formula & symmetry & case & theory & result \\
\hline
Cs$_6$Sb$_2$Se$_7$ (001) & P2$_1$, #4 & - & r2SCAN+rVV10 & semi-local DFT electron affinity (EA) 1.92 eV; E$_{vac}$ − E$_{VBM}$ (semilocal DFT) 3.65 eV \\
Al$_2$Cd$_3$Ge$_3$O$_{12}$ garnet & - & - & r2SCAN & calculated band gap 3.08 eV \\
GeNbSe & C2/m, #12 & - & r2SCAN+rVV10 & ρ$_{calc}$ 7.36 g/cm³; cohesion energy 5.08 eV/atom; DOS(E$_F$) 0.236 per eV per atom \\
Sn$_2$CsBr$_5$ (102) & I4/mcm, #140 & - & r2SCAN+rVV10 & ionisation energy 6.17 eV \\
KNi4P3 & P4/mmm & - & r2SCAN & ρ$_{calc}$ 4.84 g/cm³; energy above the lowest-energy combination of other phases 30 meV/atom; cohesion energy 4.24 eV/atom; DOS(E$_F$) 0.62 per eV per atom \\
LaI$_2$Cl (041) & Cmcm, #63 & - & r2SCAN+rVV10 & surface energy σ 0.16 J/m² \\
Tc$_5$Ca$_4$O$_{20}$ & C2/c, #15 & - & r2SCAN & elastic shear modulus 29 GPa; Young's modulus (Y) 76 GPa \\
BiGa$_{13}$As$_{12}$ & R3, #146 & - & r2SCAN & E$_{form}$ -0.41 eV/atom \\
ordered Hf$_{0.5}$Ti$_{0.5}$O$_2$ & P$\bar{1}$, #2 & - & r2SCAN & magnetic moment 0.00 Bohr magnetons per atom \\
SiC & Pnnm, #58 & - & HSEsol & magnetic moment 0.00 Bohr magnetons per atom \\
NiVSi & P$\bar{6}$2m, #189 & NSP calculation & r2SCAN & ρ$_{calc}$ 6.38 g/cm³; cohesion energy 5.20 eV/atom; DOS(E$_F$) 1.235 per eV per atom \\
Cs2Cu2SnS4 & Fddd & - & r2SCAN & ρ$_{calc}$ 3.95 g/cm³; energy above the lowest-energy combination of other phases 8 meV/atom; cohesion energy 3.54 eV/atom \\
Cd3SnSF6 & Pc & - & r2SCAN+rVV10 & magnetic moment 0.00 Bohr magnetons per atom \\
Sn$_7$Ge$_{24}$TcTe$_{32}$ & R3m, #160 & - & r2SCAN+rVV10 & bulk modulus 36 GPa \\
VLi$_3$O$_4$ & Pmn2$_1$, #31 & - & r2SCAN & E$_{form}$ -2.55 eV/atom \\
RuV$_2$B$_2$ (001) & Pmmn, #59 & - & RPBE & non-dissociative N$_2$ adsorption energy with the RPBE functional -0.79 eV \\